Crystal; Case; Method; Remark; Result
bare, unpassivated (110) NiAl; "C atom (bonded to 2 H, C and Ga; C-C 1.52 Å, C-Ga 1.99 Å) of intact adsorbed GaEt3, coverage = 1.08/nm2"; r²SCAN ΔSCF on r²SCAN+rVV10 geometries; "its lab check passed, but had no case like this; at best metastable, as a reacted form is lower"; C 1s XPS peak position on a Fermi-referenced binding-energy scale calibrated with one measured line 283.49 eV
N2 adsorbed on freestanding graphene; associative (non-dissociative) adsorption at 0.77 nm⁻²; r²SCAN+rVV10; -; binding energy to the surface (negative if bound) -0.12 eV
non-crystalline SiO2 with 4.1 surface OH groups per square nanometer; "reaction [C4H12NSi]* + Ru(C6H6)(chd) → [C4H12NSi]Ru(C6H6)* + chd (Ru(C6H6)(chd) = (benzene)(1,3-cyclohexadiene)ruthenium) at a full inhibitor layer of bis(dimethylamino)dimethylsilane (bound by SiMe2(NMe2)2 + H* → SiC4H12N* + C2H7N; 2.1 per nm²), 1.45 nm² of surface per supercell"; r²SCAN+rVV10; "not checked against measurements; from a constrained structure, not a true saddle; one patch of a glass that a learned potential made; the slab has a lower form; the true top may be higher"; "apparent barrier (transition state vs. separated reactants) 2.51 eV; transition-state energy relative to the adsorbed state 3.27 eV"
a-Si3N4 surface bearing 4.3 NH2 groups and 4.3 NH groups per nm²; "(cyclopentadienyl)tris(dimethylamido)hafnium adsorbed on a full inhibitor layer of hexafluoroacetylacetone (enol) (bound by Hhfac + NH2* → C5HO2F6* + NH3; 1.7 per nm²), less one molecule per cell,, 1.16 nm² of surface per supercell"; transition-state theory on r²SCAN+rVV10; "not checked against measurements; one patch of a glass that a learned potential made; the slab has a lower form; with estimated vibrations"; "Arrhenius desorption activation energy of the intact molecule at 250 °C 1.05 eV; log₁₀ of the Arrhenius prefactor for desorption of the intact molecule, in s⁻¹, at 250 °C 19.1; log10 of the first-order rate constant for molecular desorption in s⁻¹ at 150 °C 6.6; log10 of the first-order rate constant for molecular desorption in s⁻¹ at 250 °C 9.0; log10 of the first-order rate constant for molecular desorption in s⁻¹ at 350 °C 10.6"
aqueous conversion of [Ge(HO2)2(OH)4]²⁻ (octahedral, singlet, ligand bound by 2 O, protonated at O ×2) to [GeO(HO2)2(OH)2]²⁻ (trigonal bipyramidal, singlet, ligand bound by 2 O, protonated at O ×2); "balanced by liquid water; ligand, in any protonation state: peroxide"; LC-ωPBE-D3(BJ)/SMD//B3LYP-D4 with no outer waters; not checked against measurements; standard ΔG at 25 °C 15.8 kJ/mol
wurtzite GaN with O replacing N at the 180° domain wall on (21-30); IDB* inversion domain boundary, kinks every 2½ unit cells, wall step by motion of these kinks, defect charge +1, 1 defect per 87 Å² of wall; HSE06 on r²SCAN+rVV10 geometries; "not checked against measurements; uncorrected for its images' field, which can attract the wall"; "easier-direction activation barrier for a domain-wall step across the defect 0.975 eV; activation energy for the domain wall to step through the defect (harder direction) 0.977 eV; overall DW propagation barrier across the defect site (easier direction) 1.335 eV; overall activation energy for the domain wall to cross the defect, harder direction 1.372 eV"
amorphous indium-zinc oxide (1:5 In:Zn); O atom (bonded to 4 Zn at 1.93 to 2.00 Å) (the higher in coupling of 2 such), defect-free, melt-quenched sample 1; r²SCAN; "such values missed their lab check; a learned potential made the glass; the sign means little, as η is near 1"; "¹⁷O quadrupole coupling C_Q (eQV_zz/h) 1.62 MHz; asymmetry η_Q of the quadrupole coupling tensor 0.94"
bare Mo(110); "reaction [CH3S]* + MoCl5 → Cl* + [CH3S]MoCl4 at a full inhibitor layer of methanethiol (bound by MeSH → CH3S* + ½ H2; 7.8 per nm²), 1.54 nm² cell"; rev-vdW-DF2//r²SCAN+rVV10; "not checked against measurements; the separated products may be too high"; ΔE, separated reactants → separated products -0.39 eV